DFT results

compound & symmetry & case & theory & remark & result \\
\hline
wurtzite BeO & P63mc & C on Be's site, in the growth that favours it most, with chemical potentials relative to the elements of 0 eV for C and -3.79 eV for Be & r2SCAN with HSE06 band edges & not checked against measurements & E_form at the VBM (q = +2) -3.44 eV; E_form at the VBM (q = +1) 1.58 eV; E_form at the VBM (q = 0) 6.58 eV; E_form at the VBM (q = -1) 12.58 eV; E_form at the VBM (q = -2) 18.54 eV; defect formation energy at mid-gap 6.12 eV \\
low-density amorphous InGaZnO4 (5.24 g/cm³) & - & O vacancy (charge +1; the missing O was bonded to 1 In and 2 Zn; nearest metals Zn at 2.0 Å, In at 2.2 Å, Zn at 2.9 Å, Ga at 3.1 Å and Ga at 3.3 Å) & HSE06 on r2SCAN geometries & not checked against measurements; a learned potential made the glass; it may ionize in a larger cell; this form is never the stable one in HSE06 & standard deviation of the complete electron paramagnetic resonance line shape from hyperfine coupling to indium, gallium and hydrogen nuclei 427.2 mT; RMS field spread σB of the whole In, Ga and H EPR hyperfine pattern about its center of gravity (largest single-nucleus contribution excluded) 78.2 mT; spin participation number divided by the number of atoms in the cell (N ≈ 170) 0.051 \\
the aqueous cleavage of the Si-Ge bond of Si(GeH3)(OH)2-GeH3 (a cluster model of SiGe) by OH⁻ & - & 3 further explicit waters, etchant at 1 mol/L, associative path & ωB97M-V/SMD//B3LYP-D4 & this method missed its lab check & electronic energy of the exit-channel complex relative to the separated-reactant asymptote -170.2 kJ mol⁻¹ \\
the gas-phase reaction Y(SH)3 → Y(SH)2 + SH & - & - & r2SCAN-D4//PBE0-D3(BJ) & not checked against measurements & DH_298 (bond dissociation enthalpy) 398.2 kJ mol⁻¹ \\
Al2O3 & R-3c & corundum-type structure, in tension along [10-1-1], other stresses relaxed & r²SCAN & - & lowest normal-mode frequency of a small supercell at tensile strain ε = 8.8% (centre-of-mass translations omitted, negative for an unstable mode) 5.42 THz \\
Cd on Sn's site in free-standing monolayer 1T-SnS2 & - & - & HSE06 & one charge is never the lowest in HSE06 (negative U); such values missed their lab check & charge-state transition level (0/-1) referenced to the VBM 1.84 eV; charge-state transition level (0/-1) under the CBM 0.68 eV; defect level ε(0/-1) with respect to the vacuum level -5.60 eV; charge-state transition level (-1/-2) referenced to the VBM 1.81 eV; charge-state transition level (-1/-2) under the CBM 0.71 eV; defect level ε(-1/-2) with respect to the vacuum level -5.63 eV \\
the (10-11)[1-210] symmetric tilt grain boundary in hcp Ti & - & - & PBEsol & not checked against measurements & interfacial work of separation 4.12 J m-2 \\
MoO(OH)Cl2 adsorbed on Si-terminated hexagonal MoSi2(10-11) & - & - & optB88-vdW//rev-vdW-DF2 & the same calculation in rev-vdW-DF2 missed its lab check; some starts fell apart, so it may be short-lived & formation energy referenced to solid Mo and gas-phase HCl, H2O and H2 -3.87 eV \\
substitutional O at the Co site 4.1 Å below the Al/Co-terminated CoAl(110) surface & - & oxygen relaxes away from the ideal site & r2SCAN+rVV10 on rescaled rev-vdW-DF2 geometries & the same calculation in rev-vdW-DF2 missed its lab check on pure metals; the slab may have a lower magnetic state & substitutional defect formation energy E_f (μ_O from gas-phase H2O minus H2, μ_Co from the ferromagnetic elemental solid) 1.81 eV \\
amorphous In-Ga-Zn oxide (In:Ga:Zn = 2:1:1) & - & Ga atom (bonded to 4 O at 1.85 to 1.89 Å), defect-free, quenched sample 3 & r²SCAN & such values missed their lab check; a learned potential made the glass & C_Q(⁷¹Ga) -8.4 MHz; asymmetry parameter of the nuclear quadrupole interaction 0.18 \\
reaction CN* → C* + N* on Rh(111) precovered with 5.0 CH3C per nm² & - & simulation cell of 1.01 nm² in the surface plane & harmonic transition-state theory on RPBE//rev-vdW-DF2 & the barrier may be too low, as DFT didn't follow the whole path & log10 k_fwd (s⁻¹) at 200 °C -10.8; log10 k_fwd (s⁻¹) at 300 °C -6.9; log10 k_fwd (s⁻¹) at 400 °C -4.1; log₁₀(k_−1/s⁻¹), reverse step, per site with θ = 1 for each reacting adsorbate, T = 300 °C -2.9 \\
electron-attachment-induced cleavage of vapor-phase SiHBr2I into neutral SiHBrI and the atomic bromine anion & - & - & CCSD(T)//ωB97X-D3(BJ) & not checked against measurements & thermodynamic threshold (T = 0 K) 0.52 eV \\
stack of α-In2Se3-type Ga2Se3 (fourfold side up), α-In2Se3-type Ga2Se3 (fourfold side down) and α-In2Se3-type Ga2Se3 (fourfold side up) (bottom to top) in AcBbA BcCaB CbAaC stacking & - & stacking listed bottom to top, anions in uppercase & LDA & not checked against measurements & Δz between the facing atomic planes of layers 1 and 2 (bottom layer = 1) 3.099 Å; Δz between the facing atomic planes of layers 2 and 3 (bottom layer = 1) 2.977 Å \\
clean W(110) & - & HfCl4 adsorbed on a full inhibitor layer of 2,2,6,6-tetramethyl-3,5-heptanedione (enol) (bound by Hthd → C11H19O2* + ½ H2; 1.3 per nm²), 1.48 nm² surface unit cell, gas-phase pressure of 10 Pa & transition-state theory on r2SCAN+rVV10 & not checked against measurements; it binds more strongly between the inhibitors; rates may be too high at low temperature; with estimated vibrations & log10 θeq of the intact molecule at 250 °C, neglecting reactions -8.1 \\
interstitially dissolved fluorine just under the stepped (321) face of molybdenum & - & F: 1.8 at./nm², strongest-binding site 2.15–4.3 Å deep & rev-vdW-DF2 & - & smallest of the three fluorine vibration frequencies in the rigid-lattice approximation 335 cm-1; F local vibrational mode (LVM) frequency, middle of three, host frozen 509 cm-1; highest of the three vibrational frequencies of F (host atoms fixed) 538 cm-1 \\
the reaction CH2CHCCH2O* + O* → CHCHCCH2O* + OH* on Ru(10-11) & - & - & optB88-vdW//rev-vdW-DF2 & not checked against measurements & energy of reaction with all species adsorbed separately 0.33 eV \\